ωB97M-V/SMD//B3LYP-D4 gives the first transition state in the aqueous oxidation of the In-As bond of In(OH)2(H2O)-AsH2 (a cluster model of InAs) by H2O2 (no further explicit waters, etchant at 1 mol/L, multistep oxidation; at this point: As-O forms, O-O breaks and H transfer) (remark: probably too high, as this functional overestimates saddles with a long O-O bond) a In-As Wiberg bond order (bond to the leaving group) of 0.85, an intrinsic atomic orbital charge on the central In of 1.36 e and an intrinsic atomic orbital charge on the leaving As of 0.06 e.

ωB97M-V/SMD//B3LYP-D4 predicts that Int2 of In-As bond oxidation by H2O2(aq) in In(OH)2(H2O)-AsH2, a cluster model of InAs (4 further explicit waters, etchant at 1 mol/L, multistep oxidation; at this point: with the bond whole and no new group other than water on the metal after the oxidant has split) has a In-As Wiberg bond order (bond to the leaving group) of 0.47, an intrinsic atomic orbital charge on the central In of 1.47 e and an intrinsic atomic orbital charge on the leaving As of 0.75 e.